Simulation summary

ωB97M-V//ωB97X-D3(BJ) gives the exit-channel complex of the gas-phase IrF6 + BCl3 → IrClF5 + BCl2F ligand exchange (quartet) (remark: not checked against measurements; strong spin-orbit coupling is left out) a H_rel (298 K, separated reactants as zero) of -119.6 kJ/mol.
PW6B95-D3(BJ)//ωB97X-D3(BJ) predicts that the reactant complex of the gas-phase abstraction Ru(C6H6)(chd) + Cl → Ru(cyclo[CH2CHCHCHCHCH])(C6H6) + HCl (doublet; chd: 1,3-cyclohexadiene) (remark: not checked against measurements) has a H_rel (298 K, separated reactants as zero) of -169.7 kJ/mol.
PW6B95-D3(BJ)//ωB97X-D3(BJ) predicts that an intermediate minimum on the potential energy surface for the gas-phase ligand exchange AlH(CH3)2 + Al(C2H5)3 → AlH(C2H5)(CH3) + Al(C2H5)2(CH3) (singlet, with both the old and the new bonds) (remark: not checked against measurements) has a H_rel (298 K, separated reactants as zero) of -96.5 kJ/mol.
PBE0-D3(BJ)//ωB97X-D3(BJ) gives an intermediate minimum on the potential energy surface for the gas-phase ligand exchange ZnCl2 + Al(CH3)3 → Zn(CH3)Cl + Al(CH3)2Cl (singlet, with both the old and the new bonds) (remark: not checked against measurements) a H_rel (298 K, separated reactants as zero) of -100.0 kJ/mol.
r2SCAN-D4//ωB97X-D3(BJ) predicts that the product complex of the gas-phase protolysis Ru(C2H5)Cp(CO)2 + CH3OH → Ru(C2H5)(CH3O)(CO)2 + CpH (singlet) (remark: not checked against measurements) has a H_rel (298 K, separated reactants as zero) of 79.2 kJ/mol.
r2SCAN-D4//ωB97X-D3(BJ) gives the reactant complex of the gas-phase abstraction MoOCl3 + CH3 → MoOCl2 + CH3Cl (triplet) (remark: not checked against measurements) a H_rel (298 K, separated reactants as zero) of -36.1 kJ/mol.
PW6B95-D3(BJ)//ωB97X-D3(BJ) predicts that the reactant complex of the gas-phase reaction Hf(CH3O)3Cp + Si(O)(OSiH3)2 → Hf(OSi(OCH3)(OSiH3)2)(CH3O)2Cp (singlet; second reactant: a molecular model of a silanone, which is an Si=O; surface modeled: silica) (remark: not checked against measurements) has a H_rel (298 K, separated reactants as zero) of -205.4 kJ/mol.
r2SCAN-D4//ωB97X-D3(BJ) predicts that the pre-reactive complex for gas-phase ligand exchange between CuCl and SiH(CH3)3 to form CuH and SiCl(CH3)3 (singlet) (remark: not checked against measurements) has a H_rel (298 K, separated reactants as zero) of -143.1 kJ/mol.
ωB97M-V//ωB97X-D3(BJ) (ωB97X-V for some structures) predicts that the reactant complex of the gas-phase ligand exchange Mo(N(CH3)2)4 + Al(CH3)2Cl → Mo(N(CH3)2)3Cl + Al(N(CH3)2)(CH3)2 (singlet) (remark: not checked against measurements) has a H_rel (298 K, separated reactants as zero) of -135.4 kJ/mol.
r2SCAN-D4//ωB97X-D3(BJ) predicts that the reactant complex of the gas-phase ligand exchange Ru(EtCp)(dmpd) + Al(CH3)3 → Ru(EtCp)(CH3) + Al(dmpd)(CH3)2 (singlet; dmpd: 2,4-dimethylpentadienyl) (remark: not checked against measurements) has a H_rel (298 K, separated reactants as zero) of -44.6 kJ/mol.
PBE0-D3(BJ)//ωB97X-D3(BJ) gives the product complex of the gas-phase protolysis MoCp(CO)2(NO) + HI → MoI(CO)2(NO) + CpH (singlet) (remark: not checked against measurements) a H_rel (298 K, separated reactants as zero) of 10.7 kJ/mol.
PBE0-D3(BJ)//ωB97X-D3(BJ) gives the exit-channel complex of the gas-phase Co(CH2CHCH2)(CO)3 + SiH2Cl2 → CoCl(CO)3 + SiH2ClCH2CHCH2 ligand exchange (singlet) (remark: not checked against measurements) a H_rel (298 K, separated reactants as zero) of 21.8 kJ/mol.
r2SCAN-D4//ωB97X-D3(BJ) predicts that the entrance-channel complex of the gas-phase MoO2F2 + SiH3 → MoO2F + SiH3F abstraction (doublet) (remark: not checked against measurements) has a H_rel (298 K, separated reactants as zero) of -19.3 kJ/mol.
r2SCAN-D4//ωB97X-D3(BJ) gives an intermediate of the gas-phase ligand exchange NbF5 + Al(CH3)2Cl → NbClF4 + Al(CH3)2F (singlet, with both the old and the new bonds) (remark: not checked against measurements) a H_rel (298 K, separated reactants as zero) of -117.4 kJ/mol.
ωB97M-V//ωB97X-D3(BJ) gives the reactant complex of the gas-phase ligand exchange Si(OCH3)4 + Al(CH3)3 → Si(CH3)(OCH3)3 + Al(CH3O)(CH3)2 (singlet) (remark: not checked against measurements) a H_rel (298 K, separated reactants as zero) of -78.9 kJ/mol.
PBE0-D3(BJ)//ωB97X-D3(BJ) gives an intermediate minimum on the potential energy surface for the gas-phase ligand exchange RuF5 + AlCl3 → RuClF4 + AlCl2F (quartet, with both the old and the new bonds, off the path) (remark: not checked against measurements; spin-contaminated) a H_rel (298 K, separated reactants as zero) of -194.9 kJ/mol.
r2SCAN-D4//ωB97X-D3(BJ) predicts that the reactant complex of the gas-phase abstraction Ir(EtCp)(chd) + OH → Ir(cyclo[C(CHCH3)CHCHCHCH])(chd) + H2O (doublet; chd: 1,3-cyclohexadiene) (remark: not checked against measurements) has a H_rel (298 K, separated reactants as zero) of -88.9 kJ/mol.
PBE0-D3(BJ)//ωB97X-D3(BJ) gives the product complex of the gas-phase ligand exchange Rh(CH2CHCH2)3 + SiH3N(CH3)2 → Rh(CH2CHCH2)2(N(CH3)2) + SiH3CH2CHCH2 (singlet) (remark: not checked against measurements) a H_rel (298 K, separated reactants as zero) of 84.0 kJ/mol.
ωB97M-V//ωB97X-D3(BJ) predicts that the reactant complex (RC) for HN(CH3)2 + Si(O)(OSiH3)3 → CH3NHCH2 + Si(OH)(OSiH3)3 in the gas phase (doublet; second reactant: a molecular model of a non-bridging oxygen, which is an Si-O radical; surface modeled: silica) (remark: not checked against measurements) has a H_rel (298 K, separated reactants as zero) of -74.2 kJ/mol.
PBE0-D3(BJ)//ωB97X-D3(BJ) gives the product complex of the gas-phase ligand exchange Ir(acac)(cod) + SiH2Cl2 → Ir(cod)Cl + SiH2ClOC(CH3)(CHC(CH3)(O)) (singlet; acac: acetylacetonate, cod: 1,5-cyclooctadiene) (remark: not checked against measurements) a H_rel (298 K, separated reactants as zero) of -42.3 kJ/mol.
ωB97M-V//ωB97X-D3(BJ) gives the reactant complex of the gas-phase insertion Al(CH3CH(CH3)O)(CH3)2 + SiH2 → Al(CH3CH(CH3)O)(SiH2CH3)(CH3) (singlet) (remark: not checked against measurements) a H_rel (298 K, separated reactants as zero) of -58.1 kJ/mol.
PW6B95-D3(BJ)//ωB97X-D3(BJ) gives the reactant complex of the gas-phase ligand exchange Nb((CH3)3CN)(N(CH3)2)3 + Al(CH3)3 → Nb((CH3)3CN)(N(CH3)2)2(CH3) + Al(N(CH3)2)(CH3)2 (singlet) (remark: not checked against measurements) a H_rel (298 K, separated reactants as zero) of -106.5 kJ/mol.
PW6B95-D3(BJ)//ωB97X-D3(BJ) predicts that the reactant complex (RC) for WCl5 + Si(CH3)(OSiH3)3 → W(CH3)Cl4 + SiCl(OSiH3)3 in the gas phase (doublet; second reactant: a molecular model of a methyl; surface modeled: a low-k organosilicate) (remark: not checked against measurements; strong spin-orbit coupling is left out) has a H_rel (298 K, separated reactants as zero) of -56.3 kJ/mol.
PW6B95-D3(BJ)//ωB97X-D3(BJ) gives the reactant complex of the gas-phase reaction Si(CH3)2(N(CH3)2)2 + HOSiH2OSiH2OH → Si(CH3)2(N(CH3)2)(OSiH2OSiH2OH) + HN(CH3)2 (singlet; second reactant: a molecular model of a pair of neighbouring silanols; surface modeled: silica) (remark: not checked against measurements) a H_rel (298 K, separated reactants as zero) of -52.6 kJ/mol.